compound & symmetry & case & measured & functional & remark & result \\
\hline
Sb4S3Te3 & C2/m & - & - & PET-OMat-S (machine-learned potential) & doubtful: it relaxed to a cell whose proportions differ from the given one's by over 8% & bulk modulus 9 GPa \\
rock-salt RbCl(001) & - & film thickness 16.7 Å & bulk RbCl (NaCl type, Fm-3m): band gap = 8.2 eV & HSE06@PBE & - & calculated smallest direct gap 6.030 eV \\
LuScPCl(11$\bar{2}$0) & R3m & film thickness 5.7 Å & - & DFT-PBEsol & - & surface energy 1.14 J/m² \\
GaAl$_4$As$_5$ & Imm2 & - & - & PBE+D3 & - & mean electron effective mass 0.10 electron masses \\
antifluorite Mg$_2$Si & - & - & smallest direct gap = 2.17 eV & HSE06@PBE & - & calculated smallest direct gap 2.603 eV \\
BaSrF4 & R-3m & (11-20) surface, 8.6 Å film & - & PET-MAD-S 1.6 (machine-learned potential) & - & surface energy 0.53 J/m² \\
YScAlN$_3$ & P3m1 & - & - & DFT (LDA) & - & formation energy -1.85 eV per atom \\
YAlO$_3$(11$\bar{2}$0) & R$\bar{3}$c & film thickness 5.3 Å & - & DFT-PBEsol & - & ionization potential 6.39 eV \\
Ge$_3$SnSi$_2$N$_8$ & R$\bar{3}$m & - & - & PBE+D3(BJ) & - & mean electron effective mass 0.33 electron masses \\
NaCl-type ZnSe & - & - & - & DFT-PBE & - & highest zone-centre vibration of the computed cell 155.8 cm⁻¹ \\
GeBi2Se4 & R3m & sheet, 1 layer & - & HSE03 & doubtful & ionization potential 5.05 eV \\
TeO3 & R-3c & (11-20) surface, 5.1 Å film & - & PBE+D4 & - & electron affinity 7.95 eV \\
Mo$_5$B$_2$Si & Fmmm & - & - & DFT (LDA) & - & density of states within about 0.4 eV of the Fermi level 0.612 states/eV per atom \\
In$_3$GaAs$_2$P$_2$ & Amm2 & - & - & DFT-PBEsol & - & transverse speed of sound in a polycrystal 2.484 km/s; elastic Debye temperature 280.7 K \\
Mg$_3$Zn$_2$HgO$_6$(100) & C2 & film thickness 14.7 Å & - & DFT-PBEsol & - & electron affinity 4.72 eV \\
thortveitite-type Mg$_2$As$_2$O$_7$(110) & - & film thickness 5.1 Å & - & r²SCAN+rVV10 & - & ionization potential 8.05 eV \\
WMo$_2$S$_6$ & - & neutral Mo on the W site (Mo$_\text{W}$) in a sheet, supercell of 36 atoms & - & r²SCAN+D3(BJ) & - & electron affinity 4.36 eV \\
beta-Sn3N4 & P63/m & - & - & DFT-PBEsol & - & volume 16.6 Å³ per atom \\
Sn6C5Ge & P3m1 & As substituting for C (site 5 of 5), 1 in 15 & - & rVV10 & - & substitution energy -0.19 eV \\
Ag$_6$LiInS$_4$ & I222 & - & - & PET-OMat-S (machine-learned potential) & doubtful: it relaxed to a cell whose proportions differ from the given one's by over 8% & shear modulus (Hill average) 3.42 GPa; Young's modulus (Hill average) 9.89 GPa; highest zone-centre vibration of the computed cell 333.5 cm⁻¹; Poisson's ratio (Hill average) 0.447; longitudinal speed of sound in a polycrystal 2.661 km/s; transverse speed of sound in a polycrystal 0.821 km/s \\
BiSbTe3 & P2/m & - & - & SevenNet-0+D3(BJ) (machine-learned potential) & - & lowest optical phonon at the zone centre (negative if imaginary) 31.25 cm⁻¹ \\
WZ GaAs(11$\bar{2}$0) & - & film thickness 6.0 Å & - & DFT-PBEsol & - & mean distance to the nearest neighbour 2.446 Å; distance between the film's outermost nuclei 4.456 Å; shortest distance between two atoms 2.425 Å \\
FeCoB$_2$ & Pmn2$_1$ & - & - & PET-OMat-S (machine-learned potential) & - & formation energy -0.36 eV per atom \\
Mn$_3$S$_2$Se(010) & Immm & film thickness 4.9 Å & - & DFT (LDA) & - & work function 4.67 eV \\
Ga$_6$As$_5$Bi & Cm & - & - & DFT-PBE & - & lattice constant a 13.79 Å; lattice constant b 4.148 Å; lattice constant c 11.80 Å \\
corundum-type In$_2$O$_3$ & - & - & a = 5.49, c = 14.52 Å (corundum type), density = 7.311 g/cm³ (hexagonal) & DFT-PBE & - & lattice constant a 5.578 Å; lattice constant c 14.75 Å; density 6.960 g/cm³; mean distance to the nearest neighbour 2.156 Å; shortest distance between two atoms 2.156 Å \\
LaAlH6 & R-3m & (11-20) surface, 16.1 Å film & - & DFT-r2SCAN & - & calculated band gap 2.69 eV \\
CsKBrI & Pmm2 & under +1% of biaxial strain in the (100) plane (on the ordered crystal's own axes) & - & DFT-PBEsol & - & lattice constant a 4.956 Å; lattice constant b 5.049 Å; lattice constant c 7.543 Å \\
TaMoS$_4$ & P$\bar{6}$m2 & substitutional Nb impurity at the Ta site (Nb$_\text{Ta}$), 1 out of 4 & - & PBE+D3(BJ) & - & density of states within about 0.4 eV of the Fermi level 0.335 states/eV per atom \\
InAlO3 & R32 & - & - & SevenNet-l3i5 (machine-learned potential) & - & elastic constant C44 77.78 GPa; highest zone-centre vibration of the computed cell 671.8 cm⁻¹; Poisson's ratio (Hill average) 0.307; longitudinal speed of sound in a polycrystal 7.212 km/s; transverse speed of sound in a polycrystal 3.804 km/s; elastic Debye temperature 571.1 K \\
alpha-NaAlO$_2$ & R$\bar{3}$m & - & - & PBE0 & - & calculated band gap 7.51 eV \\
InGaSeTe & P3m1 & 2D form, number of layers: 2 & - & HSE06@PBE & - & calculated smallest direct gap 1.113 eV \\